Q: What does r²SCAN+rVV10 give for Ca2ZrN2 (calcium zirconium nitride) (space group #166)?
A: The calculated band-gap energy is 0.00 eV.

Task: estimate the HSE06 result for Zn2Ge5N8 (space group Cmc21).
Answer: calculated band-gap energy 2.97 eV

Task: estimate the HSE06 result for K6NaGeVO8 (space group P21).
Answer: calculated band-gap energy 4.60 eV

Task: estimate the r²SCAN result for Pd5SnSi (palladium tin silicide) (space group #123).
Answer: calculated band-gap energy 0.00 eV

Task: estimate the HSE06 result for Sn4PS2Cl (space group #5).
Answer: calculated band-gap energy 1.02 eV

Q: What does r²SCAN give for LiCuSb2Te4 (space group #160)?
A: The calculated band-gap energy is 0.67 eV.

Q: What does TASK give for ZrPtSi (zirconium platinum silicide) (space group #216)?
A: The calculated band-gap energy is 1.71 eV.

Task: estimate the r²SCAN result for CaMnGe (calcium manganese germanide) (space group #62).
Answer: calculated band-gap energy 0.39 eV